First-principles data

Fe4CoGa (P4/mmm) by PBEsol+SOC => N(E) within ~0.4 eV of EF 0.839 states/eV per atom, largest local magnetic moment (spin contribution) 2.632 μ_B, magnitude of the largest atomic orbital magnetic moment 0.077 μ_B